First-principles data

At the EAM (force field) level, Ag4Cu3Pd3 in Cmmm, orthorhombic shows an elastic Debye temperature θ_D of 260.8 K.
At the HSE level, K2Rh2SSe3 in Cm, monoclinic shows an elastic Debye temperature θ_D of 305.0 K.
According to GGA-PBEsol, MoNi2 in I4/mmm, tetragonal has an elastic Debye temperature θ_D of 480.0 K.
According to GGA-PBEsol, Mo3Nb2Ta in Cmm2, orthorhombic has an elastic Debye temperature θ_D of 354.3 K.
According to GGA-PBEsol, Ca3Ni2Sn4 in C2/m, monoclinic has an elastic Debye temperature θ_D of 250.8 K.
According to GGA-PBEsol, AgCu3Ru2 in Amm2, orthorhombic has an elastic Debye temperature θ_D of 316.7 K.
At the GGA-PBEsol level, Hf3MnN in Cmcm, orthorhombic shows an elastic Debye temperature θ_D of 325.0 K.
At the GGA-PBEsol level, CaIn4MgNi2 in Amm2, orthorhombic shows an elastic Debye temperature θ_D of 267.7 K.
According to SevenNet-l3i5 (machine-learned potential), Mn5RbS8 in C2/m, monoclinic has an elastic Debye temperature θ_D of 277.0 K.
At the GGA-PBEsol level, P2Pd8Sb in C2/m, monoclinic shows an elastic Debye temperature θ_D of 269.3 K.
At the AM05 level, KLi2Sb in Pmmn, orthorhombic shows an elastic Debye temperature θ_D of 224.3 K.
According to PET-OMAD-S (machine-learned potential), Zr4IrPt3Ga2Al2 in Imm2 has an elastic Debye temperature θ_D of 255.7 K.
According to r²SCAN, GaInSe3 in Cc, monoclinic has an elastic Debye temperature θ_D of 199.1 K.
According to GGA-PBEsol, BaPdZn2 in Cmcm, orthorhombic has an elastic Debye temperature θ_D of 205.7 K.
According to GGA-PBEsol, LaPt4 in I4/mmm has an elastic Debye temperature θ_D of 157.7 K.
According to PET-OMat-S (machine-learned potential), CrPdPt3 in Cm, monoclinic has an elastic Debye temperature θ_D of 295.2 K.
According to HSE, Cu3In2O6Sc in C2/m, monoclinic has an elastic Debye temperature θ_D of 380.9 K.
According to HSE, MgSe2SiTe2Tl2 in C2, monoclinic has an elastic Debye temperature θ_D of 137.0 K.
According to MACE-MPA-0 (machine-learned potential), Al2Cu2Ti in R-3m, rhombohedral has an elastic Debye temperature θ_D of 291.4 K.
At the r²SCAN level, As4La8S3Sb in R-3m, rhombohedral shows an elastic Debye temperature θ_D of 289.4 K.
At the GGA-PBEsol level, BaO3 in Aea2, orthorhombic shows an elastic Debye temperature θ_D of 257.4 K.
At the GGA-PBEsol level, BaCl4Pb in P4/mmm, tetragonal shows an elastic Debye temperature θ_D of 177.9 K.
According to GGA-PBEsol, SnY in P2_1/m, monoclinic has an elastic Debye temperature θ_D of 266.1 K.
At the GGA-PBEsol level, AgBiSn2 in Cmcm, orthorhombic shows an elastic Debye temperature θ_D of 126.0 K.